First-principles data

| formula | space group | functional | remark | result |
|---|---|---|---|---|
| rhombohedral AlScGa6O12 | R-3 | BEEF-vdW | - | bulk elastic modulus 182 GPa |
| hexagonal Sc2As | P-62m | r²SCAN | doubtful: the average over energy may be far from the value at the Fermi level itself, and can even change the other way | DOS within ~0.2 eV of EF 1.062 states/eV per atom |